Compound & Space group & Functional & Remark & Formation energy referenced to the I41md phases of Ga2S2Te and Ga2S2Se [meV/atom] \\
\hline
Ga4S4TeSe & Imm2 & r²SCAN+D3(BJ) & doubtful: it includes the strain energy of another functional's geometry & 1.466 \\